Crystal  System  Method  Remark  System potential energy measured from that of the unperturbed target and the free projectile [eV]
clean W(110) surface  one impact of a neutral 25 eV O atom, normal incidence, impact line 0.87 Å from a top W atom and 0.84 Å from another W atom 2.1 Å below the top, slab at 0 K, at peak force on the projectile  PBEsol on r2SCAN geometries  not checked against measurements; one trajectory, not a mean  9.67
clean (100) surface of silicon with buckled dimers in a p(2×2) arrangement  one impact of a neutral 50 eV Ar atom, incident at 55° from the normal, on a line that passes 1.52 Å from Si 0.7 Å below the top and 1.34 Å from Si 1.4 Å below the top, slab at 0 K, at the moment of the greatest force on the projectile  PBEsol on r2SCAN geometries  not checked against measurements; one trajectory, not a mean  21.01
bare non-crystalline Al2O3  one impact of a neutral 25 eV H atom, incident along the normal, aimed at a point 0.1 Å from the highest Al atom, on a line that passes 0.10 Å from Al 0.5 Å below the top and 1.69 Å from O at the top, slab at 0 K, at the moment of the greatest force on the projectile  r2SCAN+rVV10 on r2SCAN geometries  not checked against measurements; one trajectory, not a mean; a learned potential made the glass  23.81
bare Cu(111)  one impact of a neutral 50 eV Ar atom, incident at 75° from the normal, on a line that passes 1.68 Å from Cu at the top and 0.98 Å from Cu at the top, slab at 0 K, at the moment of the greatest force on the projectile  PBEsol on r2SCAN geometries  not checked against measurements; one trajectory, not a mean  3.93
rearranged form of bare β-Si3N4(0001)  one impact of a neutral 25 eV N atom, incident along the normal, on a line that passes 1.78 Å from N 0.8 Å below the top and 0.46 Å from Si 1.9 Å below the top, slab at 0 K, at the moment of the greatest force on the projectile  r2SCAN+rVV10 on r2SCAN geometries  not checked against measurements; one trajectory, not a mean  15.94
fluorinated monoclinic HfO2 ((-111) face) with 18.3 F per nm², after substitution of 2 F for O at 2.3 per nm²  one impact of a neutral 25 eV Ar atom, incident at 0° to the surface normal, trajectory 1.32 Å from F (height 1.0 Å above the top) and 0.56 Å from Hf (depth 0.5 Å below the top), 0 K slab, snapshot at peak projectile force  PBEsol on r2SCAN geometries  not checked against measurements; one trajectory, not a mean  10.77
low-cristobalite SiO2(101) carrying 4.9 non-geminal silanols per nm², with 4.9 HCl per nm² added  one impact of a neutral 50 eV Ar atom, incident along the normal, aimed at a point 0.1 Å from the highest Si atom, on a line that passes 1.42 Å from Cl 2.3 Å above the top and 0.07 Å from H 0.8 Å above the top, slab at 0 K, at the moment of the greatest force on the projectile  RPBE on r2SCAN geometries  not checked against measurements; one trajectory, not a mean  13.16